{"formula": "Sc3TlC", "sg": "Pm-3m", "xc": "DFT-PBEsol", "average volume per atom [Å3/atom]": 18.3}
{"formula": "Mn₃Fe₃O₈", "sg": "R3̄m", "xc": "DFT-PBE", "remark": "not the ground state", "total magnetic moment per atom [μB per atom]": 1.80}
{"formula": "ScAlO3", "sg": "C2/c", "case": "at 4 GPa", "xc": "DFT-PBE", "directional harmonic mean hole mass ⟨1/mh*⟩⁻¹ [m0]": 0.936}
{"formula": "Cu₂Fe₂Nb₂O₉", "sg": "P3̄c1", "xc": "PBE+U", "lattice parameter along the a axis [Å]": 5.232, "cell parameter along the c axis [Å]": 14.42}